Calculated properties

BaLa2NiO5 (space group P4/mbm) | DFT-PBE | total magnetic moment per atom 0.0 Bohr magnetons per atom
ScNiIr (space group Imma) | DFT-r2SCAN | compression modulus 198 GPa
Rb2AgMoF6 (space group Fm-3m) | DFT-PBE | calculated density 4.42 g/cm^3 | energy above the lowest-energy combination of other phases 171 meV atom⁻¹ | cohesive energy E_c 3.98 eV per atom
Na2MnN2 (space group Ibam), double counting: following, kelvin: 600 | PBEsol+DMFT at 600 K | percentage of magnetic-ion-derived states at the poorer edge of the DMFT gap E_g, reported as 0 if E_g is zero or set by a wide band 0.0 %
Lu4Zn15 (space group Pmmm) | DFT-r2SCAN | total magnetic moment per atom 0.0 Bohr magnetons per atom
RbAuBr3Cl (space group P-1) | r2SCAN+rVV10 | total magnetic moment per atom 0.0 Bohr magnetons per atom
YNi3BeB (space group P6/mmm) | DFT-r2SCAN | E_f -0.5 eV per atom
Lu2InH (space group I-4m2) | DFT-r2SCAN | calculated density 9.70 g/cm^3 | energy above the lowest-energy combination of other phases -6 meV atom⁻¹ | cohesive energy E_c 3.94 eV per atom | electronic DOS g(E_F) 0.38 per eV per atom
RbAlF4 (space group P4/mmm) | DFT-HSE06 | calculated bandgap energy 9.3 eV
yavapaiite-type KTi(SO4)2 | r2SCAN+U | atomic volume 14 Å^3/atom
niobium(III) iodide (space group Cc) | r2SCAN+rVV10 (remark: the magnetic order is undecided) | total magnetic moment per atom 0.2 Bohr magnetons per atom
Ra3BaGe2 (space group P21/m) | r2SCAN+rVV10 | E_f -0.5 eV per atom